First-principles data

B2 NiSi (Pm-3m), (111) surface, a half-occupied layer of Ni termination above Si by r2SCAN -> work function 4.71 eV [lab value: NiSi (Pnma): work function = 4.84 eV (approximate value)]
ZrNiGa (P-62m), (11-21) surface, 2 Ni termination above 2 Zr by r2SCAN -> work function 4.03 eV
Y$_8$Si$_{11}$ (Imm2), (011) surface, YSi termination above Si by r2SCAN -> work function 3.36 eV
La3Pd5Si (Imma), (011) surface, ending in LaSi over LaPd2 by r2SCAN -> work function 3.01 eV
NdOs$_4$B$_4$ (P4$_2$/n), (100) surface, a half-occupied layer of Nd termination above Os by r2SCAN -> work function 3.54 eV
Co2AlB2 (Cmmm), (010) surface, ending in Co over B by r2SCAN -> work function 4.72 eV
Zr$_2$Ni$_7$ (C2/m), (110) surface, Ni termination above Zr, Ni and Ni by r2SCAN -> work function 3.61 eV
SrRh2Ga2 (Fddd), (001) surface, ending in Rh over SrGa2 by r2SCAN -> work function 3.35 eV
Fe$_3$Ge (Fm-3m), (111) surface, Fe termination above Fe and Fe by r2SCAN -> work function 3.84 eV
Na$_4$Si$_{23}$ (Pm-3n), (110) surface, 2 Si termination above 2 Si and Si by r2SCAN -> work function 4.05 eV
YNi$_2$Al$_3$ (P6/mmm), (11-20) surface, a half-occupied layer of Al termination above Y$_3$Ni$_2$Al by r2SCAN -> work function 3.91 eV
Bi$_4$Sb$_3$Te (Pm), (001) surface, SbTe termination above Bi by r²SCAN+rVV10 -> work function 4.89 eV